Computed values

DFT-PBEsol run on La2Pd3Au4 (Fmmm), -3% biaxial strain in the (100) plane finished: calculated E_gap = 0.00 eV
DFT-PBEsol run on Ru3Ga2B2 (Cmmm), +3.6% uniaxial strain along [001] finished: calculated E_gap = 0.00 eV
WC run on Sr2MgTe3 (P-3m1), P-3m1 order with 17% unlike pairs finished: calculated E_gap = 1.24 eV
DFT-r2SCAN run on Ge7C (P-43m), +0.8% biaxial strain in the (111) plane finished: calculated E_gap = 0.00 eV